Simulation summary

At the r2SCAN+rVV10 level, monoclinic C10H6ClNO (P2_1/c, #14) shows a 2p-projected electron count per C site in the occupied bands of 2.7, a centre of gravity of the occupied C 2p states with respect to the top of the valence band of -4.85 eV, a 1s-projected electron count per H site in the occupied bands of 0.7, a centre of gravity of the occupied H 1s states with respect to the top of the valence band of -5.67 eV, a 2p-projected electron count per O site in the occupied bands of 4.6 and a centre of gravity of the occupied O 2p states with respect to the top of the valence band of -3.53 eV.